Calculated properties

Formula; Symmetry; System; lab value; Method; Result
BSe; Fmm2; -; -; DFT-HSE06; "energy at which optical absorption first reaches 10 per micrometre 4.212 eV; reflectance at 589 nm 20.20 %; n(589 nm) 2.633; Im(ñ) at 589 nm 0.000; n(193 nm) 4.311; Im(ñ) at 193 nm 2.244"
Sc2MgGeO5; P3m1, #156; -; -; DFT-HSE06; "energy at which optical absorption first reaches 10 per micrometre 3.609 eV; reflectance at 589 nm 15.09 %; n(589 nm) 2.270; Im(ñ) at 589 nm 0.000; n(193 nm) 2.694; Im(ñ) at 193 nm 1.146"
akimotoite (MgSiO3); R-3; +3% biaxial strain in the (11-20) plane; unstrained MgSiO3 (clinoenstatite): refractive index 1.654 (at 589 nm, single value for biaxial crystal); DFT (LDA); "energy at which optical absorption first reaches 10 per micrometre 6.589 eV; reflectance at 589 nm 8.487 %; n(589 nm) 1.822; Im(ñ) at 589 nm 0.000; n(193 nm) 2.120; Im(ñ) at 193 nm 0.134"
LuScCu2O2Se2; P4mm; -3% uniaxial strain along [110]; -; RS-DDH; "energy at which optical absorption first reaches 10 per micrometre 2.740 eV; reflectance at 589 nm 26.22 %; n(589 nm) 3.099; Im(ñ) at 589 nm 0.007; n(193 nm) 2.918; Im(ñ) at 193 nm 1.756"
BeZn3TeS3; Amm2; -; -; BEEF-vdW; "energy at which optical absorption first reaches 10 per micrometre 3.242 eV; reflectance at 589 nm 22.29 %; n(589 nm) 2.786; Im(ñ) at 589 nm 0.077; n(193 nm) 2.027; Im(ñ) at 193 nm 2.156"
chalcopyrite MgSiAs2; I-42d; -; -; SCAN; "energy at which optical absorption first reaches 10 per micrometre 2.620 eV; reflectance at 589 nm 31.27 %; n(589 nm) 3.537; Im(ñ) at 589 nm 0.010; n(193 nm) 1.612; Im(ñ) at 193 nm 2.449"
InSO3H; P-1, #2; -; -; DD-r2SCANH; "energy at which optical absorption first reaches 10 per micrometre 5.836 eV; reflectance at 589 nm 8.505 %; n(589 nm) 1.823; Im(ñ) at 589 nm 0.000; n(193 nm) 2.171; Im(ñ) at 193 nm 0.383"
Ca3In3Sn2VO14; P321; -; -; DD-r2SCANH; "energy at which optical absorption first reaches 10 per micrometre 4.013 eV; reflectance at 589 nm 10.40 %; n(589 nm) 1.952; n(193 nm) 2.040; Im(ñ) at 193 nm 0.682"
NaBrF2; R-3m, #166; -1.2% isotropic strain within the (0001) plane; -; DFT-PBEsol; "energy at which optical absorption first reaches 10 per micrometre 4.969 eV; reflectance at 589 nm 7.448 %; n(589 nm) 1.751; Im(ñ) at 589 nm 0.002; n(193 nm) 0.867; Im(ñ) at 193 nm 2.089"
Sr2ZrSnO6; P4/mmm, #123; -; -; evGW0@r2SCAN; "energy at which optical absorption first reaches 10 per micrometre 6.485 eV; reflectance at 589 nm 9.619 %; n(589 nm) 1.899; Im(ñ) at 589 nm 0.000; n(193 nm) 2.381; Im(ñ) at 193 nm 0.142"
α-PbO2-type SnO2; -; -; SnO2 (P42/mnm): refractive index 1.997 (at 589 nm); HSEsol; "energy at which optical absorption first reaches 10 per micrometre 4.941 eV; reflectance at 589 nm 10.40 %; n(589 nm) 1.952; Im(ñ) at 589 nm 0.000; n(193 nm) 2.169; Im(ñ) at 193 nm 0.362"
P2S3; Pnma, #62; -; -; CAM-B3LYP; "energy at which optical absorption first reaches 10 per micrometre 4.091 eV; n(193 nm) 3.745; Im(ñ) at 193 nm 3.227"